r2SCAN, harmonic gives Lu<sub>2</sub>BeSiO<sub>6</sub> in P2<sub>1</sub>/c, monoclinic (element: Be) a min ω<sub>opt</sub>(Γ) (r2SCAN, < 0 if imaginary) of -169 cm-1, a r2SCAN frequency of the highest-lying Γ phonon before the LO-TO correction of 762 cm-1, a min. cell-doubling phonon freq. (r2SCAN, imaginary as negative) of -198 cm-1, a wavenumber of the largest imaginary mode at the r²SCAN level (written as negative, 0 if absent) of -198 cm-1 and a highest r2SCAN phonon frequency of 797 cm-1.
HSE06 predicts that CaMg<sub>3</sub>Te<sub>4</sub> in P-3m1, trigonal has a calculated E<sub>g</sub> (direct) of 2.31 eV and a calculated E<sub>g</sub>^SOC of 2.20 eV.
HSE06 predicts that NaInSi2O6 in C2/c has a calculated E<sub>g</sub> (direct) of 5.70 eV, a mass per unit volume of 4.11 g/cc and an energy relative to competing phases of -13 meV per atom. In the lab, it shows a density of 4.13 g/cm³ (pyroxene, calculated from X-ray cell).
HSE06, as a correction to r2SCAN+rVV10 gives the (001) facet of Cu<sub>2</sub>CdGeTe<sub>3</sub>Se in Cm, monoclinic an ionization energy I from DFT-HSE06 of 4.94 eV and an electron affinity χ calculated with HSE06 of 4.15 eV.
r2SCAN predicts that Sc<sub>2</sub>NiAl<sub>8</sub> in P4/mmm, tetragonal has a current spin polarisation (positive for majority spin) of 0.00 %, a smallest principal value of the plasma frequency tensor of 3.03 eV, a highest Drude plasma frequency along any direction of 5.52 eV, a bulk resistivity times mean free path, ρ<sub>0λ</sub> of 15.9 10⁻¹⁶ Ω m², a ρλ figure of merit along the optimum axis of 12.6 10⁻¹⁶ Ω m² and a highest ρλ among the transport axes of 33.4 10⁻¹⁶ Ω m².
r2SCAN predicts that Rb4BaLa2ThO8 in Cmce has a calculated band gap E<sub>g</sub> of 3.75 eV.
r2SCAN+rVV10 predicts that Zr<sub>2</sub>Se in Pnnm, orthorhombic has an area-weighted mean surface energy from the Wulff construction of 1.63 J/m², a dominant facet family's share of the equilibrium crystal shape (ECS) area of 17 %, a flatness of the Wulff construction of 1.09, an elongation ratio of the Wulff shape of 1.09, a sphericity of the Wulff shape of 0.95 and a formation energy ΔE<sub>f</sub> for a 5 nm crystallite of -0.834 eV atom⁻¹.
r2SCAN predicts that CaBe2Ge2-type LaNi<sub>2</sub>As<sub>2</sub> has a mass per unit volume of 7.92 g/cc, an atomization energy per atom of 4.72 eV atom⁻¹ and a density of states at the Fermi level of 0.38 per eV per atom.